Computed values

1. NiPdTe (nickel palladium telluride) [Pnma]: r2SCAN+rVV10 plasma energy along the a direction 3.12 eV, intraband plasma frequency for b-axis polarisation 4.34 eV, plasma energy along the c direction 3.12 eV, ħω_p (largest principal component) 4.34 eV
2. Ba2Mg2CuP3 (barium magnesium copper phosphide) [P63/mmc]: r2SCAN+rVV10 total magnetic moment per atom 0.0 μB per atom
3. Hf2N2S [Immm]: r2SCAN+rVV10 LTC in the direction of easiest heat flow at 300 K from the phonon Boltzmann equation at the r2SCAN level 19.36 W m-1 K-1
4. CaGaGeH [P3m1], (01-11) surface plane: r2SCAN+rVV10 (remark: may be polar) surface energy 1.1 J m⁻²
5. La2InTe [Cmcm]: r2SCAN+rVV10 volume 33 Å³/atom
6. intermetallic Fe2Pt3Al [Cmmm], (132) surface plane: r2SCAN meta-GGA surface energy 1.6 J m⁻²
7. intermetallic Ba3MgTl [Cmcm]: r2SCAN+rVV10 shear modulus of elasticity 10 GPa, Young modulus 25 GPa
8. LaAs2 [P21/c]: r2SCAN+rVV10 calculated band gap Eg 0.3 eV